Calculated properties

ωB97X-D3(BJ) gives the product complex of the gas-phase ligand exchange InCl3 + In(CH3)3 → In(CH3)Cl2 + In(CH3)2Cl (singlet) an In-Cl bond length (bond that breaks during the reaction) of 2.48 Å, a MBO of the In–Cl bond that breaks in the reaction of 0.54, an In-C bond length (bond that breaks during the reaction) of 5.29 Å, a MBO of the In–C bond that breaks in the reaction of 0.00, a d(In–C) for the bond formed by the reaction of 2.12 Å and an In-C Mayer bond order (bond formed by the reaction) of 1.09.